{"formula": "a-InGaZnO (In:Ga:Zn = 1:2:1)", "case": "O atom (of a hydroxyl; neighbours Zn at 2.06 Å (which has 4 O), In at 2.20 Å (6 O), In at 2.32 Å (6 O); H at 0.983 Å; 0.98 Å from the defect) at interstitial H (charge +1; as a hydroxyl; nearest metals Zn at 2.4 Å, Ga at 2.4 Å, In at 2.6 Å, In at 2.6 Å and In at 2.7 Å)", "xc": "LAK on r2SCAN geometries", "remark": "such values missed their lab check; a learned potential made the glass", "quadrupole coupling C_Q of ¹⁷O [MHz]": -5.33, "field-gradient asymmetry η": 0.48}
{"formula": "amorphous In-Zn mixed oxide with a molar In-to-Zn ratio of 2:1", "case": "O atom (bonded to 1 In and 2 Zn; to 2 In and 2 Zn without the defect; 3.45 Å from the defect) at an O vacancy with one H 3.7 Å away (charge -1; as H on metal; the missing O was bonded to 1 In and 2 Zn; the metals nearest to the vacant site are Zn at 1.7 Å, In at 1.8 Å, Zn at 1.8 Å, Zn at 3.0 Å and In at 3.4 Å)", "xc": "LAK on r2SCAN geometries", "remark": "such values missed their lab check; a learned potential made the glass; it may ionize in a larger cell; metals trap two of the electrons, and in HSE06 such forms are almost never as stable as charge +1", "quadrupole coupling C_Q of ¹⁷O [MHz]": 4.98}
{"formula": "amorphous In-Ga oxide (In:Ga = 1:5)", "case": "O atom (bonded to 1 In and 2 Ga; 3.86 Å from the defect) at an O vacancy holding two H (charge 0; as two H on metals; the missing O was bonded to 1 In and 2 Ga; nearest metals Ga at 2.0 Å, In at 2.0 Å, Ga at 2.4 Å, Ga at 3.0 Å and Ga at 3.2 Å)", "xc": "LAK on r2SCAN geometries", "remark": "such values missed their lab check; a learned potential made the glass", "quadrupole coupling C_Q of ¹⁷O [MHz]": 5.19}
{"formula": "amorphous Ga2O3", "case": "O atom (neighbours Ga at 1.86 Å (which has 4 O), Ga at 1.87 Å (4 O), Ga at 1.92 Å (4 O); 2.36 Å from the defect) at an O vacancy (charge 0; the missing O was bonded to 3 Ga; nearest metals Ga at 1.6 Å, Ga at 1.8 Å, Ga at 2.1 Å, Ga at 3.1 Å and Ga at 3.3 Å)", "xc": "HSE06 on r2SCAN geometries", "remark": "such values missed their lab check; a learned potential made the glass", "quadrupole coupling C_Q of ¹⁷O [MHz]": 6.70, "field-gradient asymmetry η": 0.44}
{"formula": "amorphous In-Ga mixed oxide with a molar In-to-Ga ratio of 3:1", "case": "O atom (bonded to 2 In and 1 Ga at 1.82 to 2.17 Å) (the lower in coupling of 2 such), defect-free, quenched sample 6", "xc": "r2SCAN with semicore states", "remark": "such values missed their lab check; a learned potential made the glass", "quadrupole coupling C_Q of ¹⁷O [MHz]": 4.48}
{"formula": "amorphous In-Ga-Zn oxide (In:Ga:Zn = 3:2:1)", "case": "O atom (bonded to 2 In and 2 Ga at 1.85 to 2.63 Å), defect-free, quenched sample 3", "xc": "r2SCAN with semicore states", "remark": "such values missed their lab check; a learned potential made the glass", "quadrupole coupling C_Q of ¹⁷O [MHz]": 3.92}
{"formula": "amorphous Ga-Zn mixed oxide with a molar Ga-to-Zn ratio of 5:1", "case": "O atom (bonded to 3 Ga; 2.72 Å from the defect) at an O vacancy holding two H (charge 0; as two H on metals; the missing O was bonded to 3 Ga; nearest metals Ga at 1.7 Å, Ga at 1.9 Å, Ga at 2.1 Å, Zn at 2.9 Å and Ga at 3.0 Å)", "xc": "LAK on r2SCAN geometries", "remark": "such values missed their lab check; a learned potential made the glass", "quadrupole coupling C_Q of ¹⁷O [MHz]": 3.83}
{"formula": "amorphous Ga-Zn mixed oxide with a molar Ga-to-Zn ratio of 1:2", "case": "O atom (bonded to 2 Ga and 1 Zn; 3.43 Å from the defect) at interstitial H (charge -1; as a hydroxyl; nearest metals Zn at 2.4 Å, Zn at 2.6 Å, Zn at 2.6 Å, Zn at 2.6 Å and Zn at 2.7 Å)", "xc": "HSE06 on r2SCAN geometries", "remark": "such values missed their lab check; a learned potential made the glass; metals trap two of the electrons, and in HSE06 such forms are almost never as stable as charge +1; includes a lasting rearrangement of the glass", "quadrupole coupling C_Q of ¹⁷O [MHz]": 4.99}
{"formula": "amorphous In-Zn mixed oxide with a molar In-to-Zn ratio of 1:2", "case": "O atom (bonded to 1 In and 2 Zn; 2.87 Å from the defect) at an O vacancy holding one H (charge -1; as H on metal; the missing O was bonded to 2 In and 2 Zn; nearest metals In at 1.9 Å, Zn at 2.1 Å, Zn at 2.1 Å, In at 2.2 Å and Zn at 3.5 Å)", "xc": "LAK on r2SCAN geometries", "remark": "such values missed their lab check; a learned potential made the glass; it may ionize in a larger cell; metals trap two of the electrons, and in HSE06 such forms are almost never as stable as charge +1", "quadrupole coupling C_Q of ¹⁷O [MHz]": 4.21}
{"formula": "amorphous Ga-Zn mixed oxide with a molar Ga-to-Zn ratio of 1:1", "case": "O atom (bonded to 2 Ga and 1 Zn; 4.00 Å from the defect) at interstitial H (charge +1; as a hydroxyl; nearest metals Ga at 2.4 Å, Zn at 2.7 Å, Ga at 2.8 Å, Zn at 2.8 Å and Ga at 3.4 Å)", "xc": "HSE06 on r2SCAN geometries", "remark": "such values missed their lab check; a learned potential made the glass", "quadrupole coupling C_Q of ¹⁷O [MHz]": 5.73}
{"formula": "a-InGaZnO (In:Ga:Zn = 1:3:2)", "case": "O atom (bonded to 1 In, 1 Ga and 1 Zn; 3.77 Å from the defect) at interstitial H (charge -1; as H on metal; nearest metals Ga at 1.6 Å, Zn at 2.3 Å, Zn at 2.4 Å, Ga at 2.7 Å and Zn at 3.1 Å)", "xc": "HSE06 on r2SCAN geometries", "remark": "such values missed their lab check; a learned potential made the glass; usually not the lowest form at this charge", "quadrupole coupling C_Q of ¹⁷O [MHz]": 6.61}
{"formula": "a-InGaZnO (In:Ga:Zn = 2:3:1)", "case": "O atom (bonded to 1 In and 2 Ga; 3.53 Å from the defect) at interstitial H (charge -1; as H on metal; nearest metals In at 1.8 Å, In at 2.1 Å, Ga at 2.7 Å, Ga at 2.8 Å and In at 3.2 Å)", "xc": "LAK on r2SCAN geometries", "remark": "such values missed their lab check; a learned potential made the glass; the structure isn't a minimum in HSE06; usually not the lowest form at this charge; includes a lasting rearrangement of the glass", "quadrupole coupling C_Q of ¹⁷O [MHz]": 5.54}